Simulation summary

| compound | case | method | remark | result |
|---|---|---|---|---|
| 5-atom Rh cluster on bare Ta-terminated θ-TaN(0001) | unreacted with the surface | DFT (PBEsol) | the same calculation in r2SCAN+rVV10 missed its lab check; a larger cell may hold a lower, longer shape | energy of the heaped or upright form less the flat-lying form 3.84 eV |
| isolated neutral Sn–Ta atom pair | lowest electronic state found, relative to the separate atoms | scalar-relativistic CCSD(T) | not checked against measurements; lacks spin-orbit coupling, which matters here | two-body interaction energy at 1.1 Å separation 180.6 eV; two-body interaction energy at 1.2 Å separation 118.8 eV; two-body interaction energy at 1.3 Å separation 78.32 eV; two-body interaction energy at 1.4 Å separation 51.69 eV; two-body interaction energy at 1.5 Å separation 34.12 eV; two-body interaction energy at 1.8 Å separation 8.642 eV |